DFT results

When Cd₂PbTe₃ (space group Imm2, orthorhombic) is calculated with hybrid DFT (HSE06), the computed smallest direct gap is 2.149 eV. We ran hybrid DFT (HSE06) on ZnCaBa (space group P4/mmm, tetragonal) and found that its computed band gap is 0.0 eV. When ordered Cd₀.₇₅Zn₀.₂₅Se₀.₇₅Te₀.₂₅ (space group Pm, monoclinic) is calculated with GW (G₀W₀@HSE06), the computed band gap is 1.9 eV. When Ta2Pd (space group I4/mmm) is calculated with DFT (r2SCAN), the density is 15.46 g/cm³, the mean distance to the nearest neighbour is 2.814 Å, the lattice constant a is 2.814 Å, the lattice constant c is 12.70 Å and the mean distance from the Pd site to its 12 nearest neighbours is 2.846 Å. We ran DFT (r2SCAN) on AgCuB₂S₂Se₂ (space group C2, monoclinic) (+1.6% equibiaxial strain in (010)) and found that its static permittivity is 10. When PtPdCu2 (space group Fm-3m) is calculated with EAM (force field), the elastic constant C11 is 129.4 GPa, the elastic constant C12 is 155.2 GPa and the elastic constant C44 is 83.07 GPa. When HfSc₄Mg₃ (space group P4/mmm, tetragonal) is calculated with DFT-PBEsol, the volume is 23 Å³ per atom. We ran GFN1-xTB (tight binding) on ordered InP₀.₂₅As₀.₇₅ (space group I4̄2m, tetragonal) and found that its bulk modulus is 56 GPa. When ordered Zr₂BSn₀.₅Ge₀.₅ (space group P6̄m2, hexagonal) is calculated with HSEsol, the density of states within about 0.2 eV of the Fermi level is 0.235 states/eV per atom. We ran SevenNet-0 (machine-learned potential) on ordered GaP₀.₂₅As₀.₅Sb₀.₂₅ (space group I4̄, tetragonal) (uniaxially strained by -2% along [110]) and found that its volume is 24 Å³ per atom. We ran DFT (r2SCAN) on TiNbSi (space group Fmmm, orthorhombic) and found that its volume is 16 Å³ per atom. We ran rev-vdW-DF2 on Nb₄C₃ (space group I4/mmm, tetragonal) (at the lattice parameters of W₄C₃) and found that its density of states within about 0.2 eV of the Fermi level is 0.402 states/eV per atom. We ran hybrid DFT (HSE06) on V4Co4SiGe3 (space group P-43m) (at 16 GPa) and found that its computed smallest direct gap is 2.010 eV. When ordered In₀.₂₅Ga₀.₅Al₀.₂₅ (space group P4/mmm, tetragonal) is calculated with DFT (r2SCAN) (remark: doubtful), the mean Fermi velocity is 11.97 10⁵ m/s. We ran PET-OMAD-S (machine-learned potential) on ZnMg₂N₂ (space group I4/mmm, tetragonal) (uniaxially strained by +2% along [100]) and found that its energy relative to the unstrained cell is 3.319 meV/atom and its uniaxial stress, positive in tension is 4.365 GPa. When InAgMgTe₃ (space group Cm, monoclinic) is calculated with DFT-PBEsol (remark: doubtful), the hole mass (harmonic mean over directions) is 0.168 m_e. We ran DFT-PBEsol on Al₃CuY₂ (space group Cm, monoclinic) and found that its resistivity at 300 K is 48 μΩ cm. We ran PET-OMat-S (machine-learned potential) on Ga₇N₂P₂As₃ (space group R3m, rhombohedral) (+1.5% equibiaxial strain in (0001)) and found that its energy relative to the unstrained cell is 4.174 meV/atom and its mean in-plane stress, positive in tension is 2.263 GPa. When InBa₅ (space group P4/mmm, tetragonal) (-1.2% equibiaxial strain in (100)) is calculated with HSE12, the density of states within about 0.2 eV of the Fermi level is 1.040 states/eV per atom, the energy relative to the unstrained cell is 1.436 meV/atom and the mean in-plane stress, positive in tension is -0.306 GPa. When ordered Ga₀.₅Al₀.₅N (space group Pmmn, orthorhombic) (-1% equibiaxial strain in (100)) is calculated with PET-OMat-S+D3(BJ) (machine-learned potential), the volume is 9 Å³ per atom. When Sc4InSiC2 (space group P-6m2) (on the lattice of Sc4InGeC2) is calculated with HSE12s, the computed band gap is 0.0 eV. When ordered Ga₀.₄Al₀.₆P₀.₈As₀.₂ (space group Imm2, orthorhombic) (pressure: 8 GPa) is calculated with evGW0@r2SCAN, the computed smallest direct gap is 2.211 eV. When ordered Ti₀.₅Zr₀.₅WSi (space group I4mm, tetragonal) is calculated with hybrid DFT (HSE06), the density of states within about 0.2 eV of the Fermi level is 0.354 states/eV per atom. When SnPbC3Si3 (space group Pm) is calculated with hybrid DFT (HSE06), the volume is 16 Å³ per atom.